DFT results

At the SevenNet-0+D3(BJ) (machine-learned potential) level, willemite-II trisilicon tetranitride (at 15 GPa) shows a H − H(P63/m) of -9.810 meV atom⁻¹.

At the DFT (PBEsol) level, tritin tetranitride (Sn₃N₄) [I4̄3d] (at 20 GPa) shows a H − H(P63/m) of -314.8 meV atom⁻¹.